Calculated properties

When BaTaIr<sub>5</sub>B<sub>2</sub> [P4/mmm] is calculated with GGA-PBE, the density is 14.34 g/cm³, the cohesive energy is 7.02 eV/atom and the states at Fermi level is 0.20 per eV per atom.

When K2AgCd3As3 [P4/nmm] is calculated with r²SCAN, the density is 5.36 g/cm³, the energy above competing phases is 40 meV/atom, the cohesive energy is 2.20 eV/atom and the states at Fermi level is 0.005 per eV per atom.